Simulation summary

ZnSiN₂(112̄0) slab in R3m, no. 160, 9.3 Å film by PBE+D3 => IP 5.40 eV
SnO₂(0001) slab in P3₁21, no. 152, 8.3 Å film by PBE+D3(BJ) => IP 7.22 eV [experiment: SnO2 (P42/mnm): ionisation energy = 7.9 eV (valence band maximum relative to vacuum)]
ordered GaTe₀.₅Se₀.₅ in P3m1, no. 156, 2D sheet, 3 layers by r2SCAN+rVV10 (remark: doubtful) => IP 5.69 eV
anhydrite (CaSO₄) in Cmcm, no. 63, (001) face, 10.5 Å film by DFT (r2SCAN) => IP 7.45 eV
GeSiO4 in Cc, (010) surface, 13.3 Å film by DFT (PBE) => IP 6.79 eV
Al₂GeSiO₇(010) slab in Cm, no. 8, 11.8 Å film by PBE0@PBE => IP 8.82 eV
2H-SnS2 in P-3m1, sheet, 1 layer by revPBE+D3(BJ) => IP 6.96 eV [experiment: SnS2 (P-3m1): ionisation energy = 6.44 eV (single crystal, 300 K, slight surface contamination, possible band bending, XPS)]
wurtzite SiGe in P63mc, (10-10) surface, 10.1 Å film, hydrogen-capped by DFT (r2SCAN) => IP 4.52 eV
zinc-blende AlP(110) slab, 7.7 Å film by DFT (PBE) => IP 5.78 eV
MgS(101̄0) slab in P6₃mc, no. 186, 3.5 Å film by DFT (PBEsol) => IP 6.14 eV
ordered InTe₀.₅Se₀.₅, 2D sheet by PBE+D3(BJ) (remark: doubtful) => IP 5.31 eV
ordered W₀.₅Mo₀.₅O₃ in Pm, no. 6, 2D sheet, 2 layers by DFT (PBE) (remark: doubtful) => IP 8.69 eV